DFT results

| crystal | space group | system | functional | remark | result |
|---|---|---|---|---|---|
| RuTi | Pm-3m | antiphase boundary on (112), with a shift of 1/2[11-1] | RPBE on r²SCAN geometries | the same calculation in r2SCAN missed its lab check | fault energy per unit area 1265 mJ/m² |
| amorphous In-Ga-Zn-O (In:Ga:Zn = 1:3:6) | - | Zn atom (with a share of the trapped electrons; neighbours O at 1.90, 2.06 and 2.10 Å; nearest metal In at 2.58 Å; 5.87 Å from the defect) at an O vacancy holding one H (charge -1; as H on metal; the missing O was bonded to 1 In, 1 Ga and 1 Zn; nearest metals Ga at 2.1 Å, Zn at 2.3 Å, Zn at 3.1 Å, In at 3.4 Å and Zn at 3.5 Å) | r2SCAN | not checked against measurements; a learned potential made the glass; it may ionize in a larger cell; metals trap two of the electrons, and in HSE06 such forms are almost never as stable as charge +1; without the cell's charged background, about 0.2 eV higher per unit of positive charge; with the core hole its sign may differ | ΔE$_{B}$(Zn 1s, initial state) with respect to the pristine-film Zn average 0.54 eV; initial-state zinc 1s core-electron binding energy minus that of the same atom without the defect -0.07 eV |
| amorphous SiO$_{2}$ with 4.1 OH/nm² | - | bis(acetylacetonato)dicarbonylruthenium adsorbed, 1.45 nm² cell | optB88-vdW//r²SCAN+rVV10 | not checked against measurements; one patch of a glass that a learned potential made; the slab has a lower form | adsorption energy of the intact molecule, negative when bound -1.55 eV |
| TiN(001)/a-HfO$_{2}$/TiN(001) stack | - | O atom (bonded to 3 Hf at 1.95 to 2.19 Å; 2.3 Å from the defect's centre; 3.9 Å into the amorphous HfO2 from the electrode's outer plane) at interstitial O (1.7 Å into the amorphous HfO2 from the electrode's outer plane) in a stack | LAK ΔSCF on r²SCAN geometries | atoms' shifts narrowly missed their lab check; one small model of the interface; the stack has a lower, rebuilt form; includes a wider rearrangement of the stack; atoms move off their sites; the oxide's binding energies are probably too high | O 1s CEBE (zero at E$_{F}$, scale calibrated to one measured line) 530.74 eV |
| NiAl | Pm-3m | under a constant hydrostatic pressure of 8 GPa, in tension along [111], other stresses relaxed, stress and strain counted from the hydrostatic state | RPBE | - | true axial stress σ$_{t}$ under 1% tensile strain 2.98 GPa; true axial stress σ$_{t}$ under 2.5% tensile strain 6.94 GPa; true axial stress σ$_{t}$ under 5% tensile strain 12.5 GPa; true axial stress σ$_{t}$ under 7.5% tensile strain 16.8 GPa; true axial stress σ$_{t}$ under 10% tensile strain 20.0 GPa; true axial stress σ$_{t}$ under 12.5% tensile strain 22.1 GPa |
| one N atom replacing one O atom in amorphous In-Zn oxide (In:Zn atomic ratio 1:3) | - | at an O site originally bonded to Zn at 1.96 Å, Zn at 1.96 Å, Zn at 2.00 Å, Zn at 2.05 Å | HSE06 (relaxed in HSE06) | a learned potential made the glass; not checked against measurements, and a related check on crystals missed; one site in one model | effective correlation energy U 0.32 eV |
| m-phase HfO$_{2}$(001) contacted on both sides by Ti$_{3}$AlC(001) | - | O atom (bonded to 3 Hf at 2.06 to 2.22 Å; 3.0 Å from the defect's centre; 3.2 Å into the monoclinic HfO2(001) from the electrode's outer plane) at interstitial O (2.1 Å into the monoclinic HfO2(001) from the electrode's outer plane) in a stack | LAK ΔSCF on r²SCAN geometries | atoms' shifts narrowly missed their lab check; one small model of the interface; includes a wider rearrangement of the stack; the stack's own moments are left out; the oxide's binding energies are probably too high | O 1s CEBE (zero at E$_{F}$, scale calibrated to one measured line) 531.28 eV |
| Ti(OMe)4 adsorbed on a free monolayer of MoS2 | - | coverage 0.72 per nm², intact | r²SCAN+rVV10 | - | minimum nonbonded Ti(ads)···S(surf) distance 3.39 Å; largest change in titanium-oxygen bond length on adsorption 0.018 Å |
| solid Sn(C9H18NO)(hmds) (C9H18NO has SMILES CC(C)(C)N=C([O-])C(C)(C)C) | - | molecular crystal, space group P21/c, 4 formula units per primitive cell | r²SCAN-D4//rev-vdW-DF2 | the same calculation in rev-vdW-DF2 missed its lab check on differences between like compounds | static sublimation energy without vibrational contributions 106.6 kJ/mol; sublimation enthalpy at 298 K, estimated as the static lattice energy magnitude minus 2RT 101.7 kJ/mol; D4 contribution to ΔE$_{sub}$ (static) 78.1 kJ/mol |
| bare W(110) slab | - | reaction AlMe3 → AlMe2* + Me* (AlMe3 = trimethylaluminium) at a full inhibitor layer of butanethiol (bound by BuSH → C4H9* + S* + ½ H2; 2.7 per nm²), less one molecule per cell,, 1.48 nm² cell | rev-vdW-DF2//r²SCAN+rVV10 | not checked against measurements; from a constrained structure, not a true saddle | transition-state energy referenced to the reactants at infinite separation -1.66 eV |
| gaseous CH3CHNC(CH3)NCH(CH3)2 | - | - | ωB97M-V//ωB97X-D3(BJ) | not checked against measurements; the ion is at best metastable | adiabatic electron affinity -0.02 eV |
| amorphous In-Ga-Zn oxide (In:Ga:Zn = 2:2:1) | - | In atom (bonded to 6 O at 2.15 to 2.36 Å), defect-free, quenched sample 7 | r²SCAN with semicore states | such values missed their lab check, which had only other elements; a learned potential made the glass | quadrupole coupling constant C_Q of ¹¹⁵In 107 MHz |
| hydroxylated α-Al$_{2}$O$_{3}$(0001) slab bearing 15.3 bridging OH per square nanometer of surface | - | band of the O-H stretch of OH bonded to two Al (the lower in wavenumber of 2 such; one mode per cell) at the reacting site before the step O-H* + SiMe2(NMe2)2 → O-SiMe2(NMe2)* + HNMe2, 1.4 nm² cell | rev-vdW-DF2 | not checked against measurements | integrated IR absorption intensity per cell, polarised along the surface normal 6.2 km/mol |
| gas-phase reaction SiH3OH → SiH2OH + H | - | - | ωB97M-V//PBE0-D3(BJ) | not checked against measurements | molar enthalpy of reaction at 298 K 389.4 kJ/mol |
| bare Ge(100) with tilted surface dimers in a p(2×2) arrangement | - | etch step (*Ge)2(*GeBr)GeBr → (*Ge)2GeBr2 + *Ge (Br moving from its neighbour; once the site has reacted with 1 Br2), 1.28 nm² cell | r²SCAN+rVV10 | this method missed its lab check on barriers; other bonds change too; the saddle covers only part of the step; the saddle may be that of another motion | energy barrier 0.88 eV |
| otherwise adsorbate-free Si$_{0.75}$Ge$_{0.25}$(001) 2×1 surface, epitaxially strained to Si (−1.0%) | - | reaction H* + H* → H2(g) (recombinative desorption) at the two atoms of one dimer (Ge-H and Ge-H), 2.36 nm² cell | HSE06-D3(BJ)//r²SCAN+rVV10 | r2SCAN+rVV10 missed its lab check on barriers; a higher saddle may lie on the way; one random arrangement of the alloy; other bonds change too; the surface rearranged as it relaxed | activation energy E$_{a}$ 2.01 eV; reverse barrier from the adsorbed products 0.87 eV |
| antiparallel-stacked ZrSe$_{2}$ bilayer in the AbC AcB configuration | - | under a vertical pressure of 2 GPa, sites lettered from the bottom, anions in capitals | HSE06 on r²SCAN+rVV10 geometries | not checked against measurements | valence band edge E$_{v}$ at the zone centre relative to the vacuum above the top surface -6.117 eV; VBM weight on layer 1 from the bottom 68 %; VBM weight on layer 2 from the bottom 32 %; M-valley conduction band edge E$_{c}$ relative to the vacuum level on the upper side -4.981 eV; fraction of the CBM state localized on layer 1 from the bottom 11 %; fraction of the CBM state localized on layer 2 from the bottom 89 % |
| tetragonal (P42/nmc) ZrO$_{2}$:Y,F with Y at a cation-site fraction of 3.12% and F at an anion-site fraction of 1.56% | - | stress-free, one quasi-random Zr31YO63F cell | PBEsol | the same calculation in r2SCAN+rVV10 missed its lab check | mean static dielectric constant at fixed strain 51.7; smallest principal value of ε$_{r}$^S (static) 19.8; intermediate principal value of the clamped static dielectric tensor 65.2; largest principal static ε$_{r}$ at constant strain 70.1 |
| interstitial H in amorphous In-Ga-Zn oxide (In:Ga:Zn = 3:1:1) | - | - | DD-PBE0 | a learned potential made the glass; not checked against measurements | site-to-site spread (1σ) in the (+1/-1) defect level with only the hydride included in charge state -1 0.17 eV |
| Ti(C$_{6}$H$_{6}$)(ads) on TiSi(210) (Si-term., b < c < a) | - | - | optB88-vdW//rev-vdW-DF2 | the same calculation in rev-vdW-DF2 missed its lab check | E$_{form}$ (ref. Ti(s), CH$_{4}$(g), H$_{2}$(g)) 5.07 eV |
| dissociation of rearranged Mo(CF$_{3}$)F$_{5}$⁺ into Mo(CF$_{3}$)F$_{4}$ and F⁺ in the gas phase | - | - | ωB97M-V//ωB97X-D3(BJ) | not checked against measurements | energy of dissociation at 0 K 12.60 eV |
| the reaction RuOF4(g) + 1/3 Al(CH3)3(g) → Ru(s) + 1/3 AlF3(g) + CF2O(g) + H2(g) + HF(g) | - | - | r²SCAN+rVV10//rev-vdW-DF2 | this method missed its lab check, putting depositions too far uphill | reaction energy (electronic) -3.86 eV; thermodynamic driving force as ΔG of reaction at 200 °C, each gas at 1 bar -5.16 eV; thermodynamic driving force as ΔG of reaction at 300 °C, each gas at 1 bar -5.39 eV; thermodynamic driving force as ΔG of reaction at 400 °C, each gas at 1 bar -5.63 eV |
| one Cu adatom on free-standing monolayer h-BN with a four-atom hole (one N and its three neighbours) whose 6 rim atoms are replaced by O | - | where it lands, in a periodic sheet of 68 atoms | HSE06+rVV10 on r²SCAN+rVV10 geometries | - | top filled electronic level, measured from the vacuum level on the side where the atom sits -3.54 eV; LUMO energy referenced to vacuum at the atom-bearing face -1.85 eV |
| initially bare InP(110), after adsorbing 8.2 F per nm² | - | removal of one surface atom as InF(g), 1.47 nm² cell | RPBE//r²SCAN+rVV10 | not checked against measurements; a rebuilt layer, which a real surface needn't reach; an upper bound | E$_{rem}$, lowest value among the sites found, any ligands sourced from the surface 2.59 eV |
| wurtzite-structure ZnO with 25% of its cation sites occupied by Be | - | (0001) film at -3% biaxial strain, one quasi-random Zn36Be12O48 cell, single domain | r²SCAN+rVV10 | not checked against measurements | stress-form piezoelectric constant (e31) -0.97 C/m²; stress-form piezoelectric constant (e15) -0.61 C/m²; thin-film piezoelectric stress constant e31,f (clamped) -1.16 C/m² |
| amorphous In-Ga-Zn-O (In:Ga:Zn = 3:2:1) | - | O atom (bonded to 2 In and 1 Ga at 1.88 to 2.24 Å), defect-free, quenched sample 1 | r2SCAN | such values missed their lab check; a learned potential made the glass | electric quadrupole coupling constant C_Q of the O-17 nucleus 5.30 MHz; η$_{Q}$ 0.46 |
| the gas-phase dissociative electron attachment e⁻ + GeH2(NH2)2 → GeH(NH2)2 + H⁻ | - | - | ωB97M-V//ωB97X-D3(BJ) | not checked against measurements | 0 K thermochemical threshold energy 2.65 eV |
| Al$_{0.75}$Sc$_{0.25}$N:Y (16.7 cat%), layered hexagonal structure with the layers fixed flat | - | clamped to the wurtzite phase's (0001) plane at +3% biaxial strain, one quasi-random Al28Sc12Y8N48 cell | PBEsol | not checked against measurements | total energy relative to the wurtzite-structure film 65.6 meV per formula unit |
| bare Cu(111) slab | - | reaction HfCp(NMe2)3 → Hf(C5H5)(NMe2)2* + NMe2* (HfCp(NMe2)3 = (cyclopentadienyl)tris(dimethylamido)hafnium) at a full inhibitor layer of butylamine (bound by BuNH2 → C4H10N* + ½ H2; 6.1 per nm²), 1.48 nm² cell | r²SCAN+rVV10 | not checked against measurements; a surface atom is drawn up, over an unknown barrier; an inhibitor lifts off the surface, over an unknown barrier; from a constrained structure, not a true saddle; includes a rearrangement of the surface | transition-state energy referenced to the reactants at infinite separation 2.60 eV; E$_{TS}$ − E$_{IS}$, with the adsorbed state as initial state (IS) 3.08 eV; transition-state energy difference between the inhibited and uninhibited surfaces (inhibited − uninhibited, each at its best site) 3.37 eV |
| vacant O site near the interface of (001)-oriented monoclinic HfO$_{2}$ on amorphous SiO$_{2}$ | - | 6.0 Å into the amorphous SiO2 from interface 1, total charge 0, reaction: Si-Si + H2 → Si-H + H-Si | HSE06 | one path at one site in one model; an end point may not be fully relaxed; not checked against measurements | reverse barrier 2.50 eV |
| otherwise H-terminated diamond (111) surface | - | reaction C2H4(g) → C2H4* (addition to dangling bonds; one C atom bonds to each site) at two neighbouring top atoms (bare C and bare C), 0.88 nm² cell | r²SCAN+rVV10 | - | product r(C–C), min of 2 new bonds 1.56 Å; length of the longer of the two new C–C bonds in the product 1.56 Å |
| La:Hf$_{0.5}$Zr$_{0.5}$O$_{2}$ in the antipolar Pbca phase, 6.25 cation% La, with compensating V_O on 1.56% of O sites | - | clamped to the polar phase's (111) plane at +2% biaxial strain, in its own lowest orientation, one quasi-random Hf15Zr15La2O63 cell | HSE06 on r²SCAN+rVV10 geometries | not checked against measurements | energy relative to the polar orthorhombic Pca2_1 film -2.6 meV per formula unit |